DFT results

[r2SCAN+rVV10] ordered Mg0.75Zn0.25Te in #215: ΔHf = -0.89 eV per atom
[r2SCAN] Ca4SnTe5 in #11: ΔHf = -1.52 eV per atom
[r2SCAN] Ti4TaN4 in #87: ΔHf = -1.70 eV per atom
[HSE06] cobalt phosphate (Co3(PO4)2) in #64: ΔHf = -2.00 eV per atom
[r2SCAN] YPt2Ga in #194: ΔHf = -1.14 eV per atom
[r2SCAN] Pd4SnSb3 in Imm2: ΔHf = -0.45 eV per atom
[r2SCAN] RbBa11Th4Au24Zn8 in #191: ΔHf = -0.68 eV per atom
[r2SCAN+D4] WMoO6 in Pmn21: ΔHf = -2.17 eV per atom
[r2SCAN] LiCa3ErO5 in I-4: ΔHf = -3.19 eV per atom
[r2SCAN] Mg2Pd5Te in #55: ΔHf = -0.56 eV per atom
[r2SCAN+rVV10] Nb7Co6Au8Sn7 in #38: ΔHf = -0.17 eV per atom
[r2SCAN+rVV10] Pb3Se2S in #63: ΔHf = -0.64 eV per atom
[r2SCAN] LuRhAl in #62: ΔHf = -0.98 eV per atom
[r2SCAN] Gd12Al16Hf3O48 in R-3: ΔHf = -3.53 eV per atom
[r2SCAN+U] Bi2CoO4 in #114: ΔHf = -1.30 eV per atom
[r2SCAN] Fe4Pt5B in P1: ΔHf = -0.18 eV per atom